First-principles data

Formula  Symmetry  Method  Result
Mg$_{2}$SeS  R$\bar{3}$m  HSE  calculated E$_{g}$ 2.91 eV
Dy$_{3}$Mg$_{8}$  R$\bar{3}$m  r2SCAN+rVV10  K$_{0}$ 43 GPa